Crystal & Symmetry & Case & Theory & Remark & ZFS parameter D (spin-spin only) [MHz] & Magnitude of the zero-field splitting parameter E (spin-spin contribution only) [MHz] \\
\hline
carbon & #227 & substitutional Zn, charge +1, spin 3/2, about Td symmetry & r2SCAN on HSE06 geometries & such values missed their lab check; not corrected for spin contamination; values under 150 MHz may be the supercell's & 0.00 & 0.00 \\